Calculated properties

compound & system & method & remark & decimal log of the ratio of uptake rates on TaN(100) and on SiO$_2$ at 150 °C & decimal log of the ratio of uptake rates on TaN(100) and on SiO$_2$ at 250 °C & decimal log of the ratio of uptake rates on TaN(100) and on SiO$_2$ at 350 °C \\
\hline
bare cubic TaN(100), distorted versus amorphous SiO2 with 4.1 OH per nm² & initial uptake of Hf(NO3)4 with no inhibitor, P$_{prec}$ = 10 Pa & transition-state theory on rev-vdW-DF2//r2SCAN+rVV10 (no better than guessing on published processes) & this method missed its lab check on sticking probabilities; first steps on ideal surfaces, not a film's selectivity; one patch of a glass that a learned potential made; the slab has a lower form; this approach missed its lab check on selectivity; uptake on TaN(100) may be too high & 4.7 & 5.0 & 5.2 \\